Simulation summary

tetragonal Ag2HgSnTe4 [No. 82], temperature: 300; r²SCAN+rVV10; share of the heat-carrying phonons' scattering that is by four-phonon collisions at 300 K by the Boltzmann equation in r2SCAN 36.1 %; free path beyond which half of the heat is carried at 300 K by the Boltzmann equation in r2SCAN 19.1 nm